Simulation summary

With r2SCAN with the RPA's correction, we obtain for the neutral N vacancy in ZnZr2N3 (R3m, rhombohedral) a N vacancy formation energy with RPA correction of 2.18 eV. With r2SCAN+U, we obtain for MgCo2Al6O12 (I41/amd, tetragonal) a modulus of rigidity (G) of 102 GPa and a modulus of elasticity of 264 GPa. With r²SCAN, we obtain for Li2Ga2TiGeO8 (P212121) an average volume per atom of 9.9 Å3/atom. Calculations on Cd(NH3)2F2 (C2, monoclinic) with r2SCAN+D4 yield an average volume per atom of 8.1 Å3/atom. With r2SCAN0, we obtain for Sr3Y8CrF32 (Cm, monoclinic) an average volume per atom of 13.3 Å3/atom. Calculations on the (4-3-11) facet of TiSi2N4 (R-3, rhombohedral) with r²SCAN yield a surface energy γ of 2.14 J m⁻². With r2SCAN+rVV10, we obtain for Tb3AlBr3 (Pm-3m, cubic) a modulus of rigidity (G) of 35 GPa and a modulus of elasticity of 86 GPa. With r²SCAN, we obtain for NaGdCu8Mg2Si4Te4Se12 (Pm, monoclinic) (remark: the magnetic order is undecided) a magnetization M of 0.22 μB/atom.